DFT results

- HgSb2 (I4122): r2SCAN mean density of states in a window of roughly ±0.2 eV centred on E_F 0.223 states/eV per atom
- delafossite PdCoO2, at p = 7.5 GPa: LDA mean density of states in a window of roughly ±0.2 eV centred on E_F 0.139 states/eV per atom